Calculated properties

Compound; Space group; Case; Functional; Remark; Result; expt.
yttrium scandium selenide YScSe₃; #62; (101) surface plane; r²SCAN+rVV10; -; surface energy 0.79 J/m²; -
CrTi2Se4; C2/m; -; DFT (r2SCAN); -; "largest atomic moment 3.44 μB; magnetisation 0.49 T; size of the spin polarisation at Fermi level 88 %"; -
beryllium carbide; #225; -; Boltzmann equation in r²SCAN; -; "share of the lattice thermal conductivity that is tunnelling between modes at 300 K by the Boltzmann equation in r2SCAN 1.00 %; ratio of the best direction's lattice thermal conductivity to the worst's at 300 K by the Boltzmann equation in r2SCAN 1.00; lattice thermal conductivity in its worst direction at 300 K by the Boltzmann equation in r2SCAN 108.93 W/(m K); mean width of the phonons, as a share of their frequency, in r2SCAN at 300 K 0.5 %; mean lattice thermal conductivity in r2SCAN at 300 K 108.93 W/(m K)"; thermal conductivity = 21 W/(m K) (cubic, 293 K)
patrónite (vanadium tetrasulfide); -; -; hybrid DFT (HSE06); -; calculated least direct gap 2.63 eV; band gap = 1.0 eV (approximate)
D019 Mn3Ga; P63/mmc; (10-10) surface; DFT (r2SCAN); -; work function 4.34 eV; -
Cu2TiSe3; C2/m; -; phonons at Γ and the response to a field (r²SCAN+rVV10); -; "static permittivity, as AMSET was given it 22.5; polar phonon's effective energy 27 meV"; -
intermetallic ZrAuGa; #187; -; DFT-PBEsol; -; net moment 0.00 μB per atom; -
zirconium tin oxide ZrSnO₄; #13; -; r²SCAN with independent particles and HSE06's gap; -; "Abbe number 39.6; spread of the onset of absorption between polarisations 0.18 eV; electronic permittivity by independent particles 4.02; limiting solar efficiency of a film 500 nm thick 0.0 %; absorption coefficient at 589 nm 0.00 per μm"; -
magnesium orthogermanate; #164; (101̄1) surface plane; DFT (r2SCAN); -; surface energy 1.42 J/m²; -
Sc₄BS₃; #65; -; r²SCAN, harmonic; -; "lowest optical phonon at Γ (negative if imaginary) by r2SCAN 161 cm⁻¹; highest phonon at Γ without the LO shift by r2SCAN 506 cm⁻¹; lowest phonon among the waves that double the cell (negative if imaginary) by r2SCAN 108 cm⁻¹; most imaginary phonon (negative, or 0 if there is none) by r2SCAN 0 cm⁻¹; top of the phonon spectrum by r2SCAN 523 cm⁻¹; mean phonon frequency by r2SCAN 267 cm⁻¹"; -
intermetallic Hg₈In; #139; (321) surface plane; r²SCAN+rVV10; perhaps lowered by a distortion; surface energy 0.49 J/m²; -
yttrium indium nitride YIn₃N₄; #8; -; hybrid DFT (HSE06); -; net moment 0.00 μB per atom; -